Calculated properties

formula & case & theory & remark & result \\
\hline
F-covered Si(100)-p(2×1) with all dimers doubly occupied (one F per dimer Si) & surface F atom (bonded to Zr of the adsorbate; 0.3 Å below the adsorbate-free surface's top heavy atom) beside reacted ZrCl4 (split into Cl3FZr (with F from the slab, on F) and Cl (on Si)), adsorbate coverage of 0.85 per nm² & r²SCAN+rVV10 & other products may be lower & F–Zr bond length to the adsorbate 1.94 Å \\
($\bar{1}$11)-oriented monoclinic ZrO$_{2}$ after surface hydroxylation (4.5 × 10¹⁴ OH/cm² in bridging sites) & F atom (bonded to Zr of the surface; one of 2 alike) of reacted XeF2 (split into Xe (with no bond to the surface) and 2 × F (on Zr)), adsorbate coverage of 0.75 per nm² & r²SCAN+rVV10 & other products may be lower & adsorbate–surface F–Zr bond length 1.94 Å; height above the topmost non-hydrogen atom of the adsorbate-free surface 1.0 Å \\